Computed values

hexagonal GeO₂, Al substituting for Ge, charge 0, spin 1/2, about C1 symmetry, nucleus: Ge with 4 O at 1.71 to 1.75 Å, 3.48 Å from the atom with the most spin by PBEsol on HSE06 geometries (remark: HSE06, which gave the structure, may spread the hole too far; the isotropic part lacks core polarization) => a_iso(⁷³Ge) 2.10 MHz, uniaxial part (A∥ − A_iso)/2 of the Ge-73 hyperfine tensor -0.06 MHz
Ge-I, substitutional Y, at the measured lattice, charge 0, spin 1/2, about C3v symmetry, nucleus: Ge with 4 Ge at 2.46 to 2.52 Å, 2.52 Å from the atom with the most spin, mean of 3 alike by PBEsol on HSE06 geometries (remark: this charge is never the stable one; probably depends on the cell's size; sensitive to the k-mesh; the isotropic part lacks core polarization) => a_iso(⁷³Ge) -9.55 MHz, uniaxial part (A∥ − A_iso)/2 of the Ge-73 hyperfine tensor -1.20 MHz
zinc-blende Si₀.₅Ge₀.₅, Fe substituting for Si, an ordered alloy, charge -2, spin 2, about Td symmetry, nucleus: Ge with 3 Si at 2.38 to 2.39 Å and 1 Fe at 2.43 Å, 2.43 Å from the atom with the most spin, mean of 4 alike by hybrid DFT (HSE06) (remark: the isotropic part lacks core polarization) => a_iso(⁷³Ge) -7.52 MHz, uniaxial part (A∥ − A_iso)/2 of the Ge-73 hyperfine tensor -1.07 MHz
wurtzite AlN, Mg substituting for Al complexed with Ge substituting for Al, charge +1, spin 1/2, about Cs symmetry, nucleus: Ge with 4 N at 1.85 to 1.88 Å, part of the defect, 4.95 Å from the atom with the most spin by DD-PBE0 on HSE06 geometries (remark: the isotropic part lacks core polarization) => a_iso(⁷³Ge) 0.38 MHz, uniaxial part (A∥ − A_iso)/2 of the Ge-73 hyperfine tensor -0.12 MHz
C-type Y₂O₃, Ge substituting for Y complexed with F substituting for O, charge -1, spin 1/2, on the Y site with 6 O at a mean 2.28 Å, about C1 symmetry, nucleus: Ge with 2 O at 1.89 to 1.92 Å, part of the defect and with the most spin by hybrid DFT (HSE06) (remark: the isotropic part lacks core polarization) => a_iso(⁷³Ge) -57.5 MHz, uniaxial part (A∥ − A_iso)/2 of the Ge-73 hyperfine tensor -28.8 MHz
hexagonal La2O3 (P-3m1), Ge on La's site, charge -2, spin 1/2, about C1 symmetry, nucleus: Ge with 2 O at 1.94 to 1.98 Å and 1 La at 3.25 Å, part of the defect and with the most spin by DD-PBE0 on HSE06 geometries (remark: this charge is never the stable one; the isotropic part lacks core polarization) => a_iso(⁷³Ge) 46.7 MHz, uniaxial part (A∥ − A_iso)/2 of the Ge-73 hyperfine tensor -26.2 MHz